Computed values

Crystal; Space group; Functional; Mean density of states in a window of roughly ±0.2 eV centred on EF [states/eV per atom]
trigonal Ti3MoSi2; #164; MS-PBEl; 0.656